First-principles data

Compound & Space group & Method & Result \\
\hline
Hf₂Zr₃ & C2/c, #15 & r²SCAN & mean Bader charge (Hf) -0.50 e; mean Bader charge (Zr) 0.33 e \\
Sr₂AuAl₆Si₄ & R3̄m, #166 & r²SCAN & mean Bader charge (Sr) 1.38 e; mean Bader charge (Au) -3.77 e; mean Bader charge (Al) 1.84 e; mean Bader charge (Si) -2.51 e \\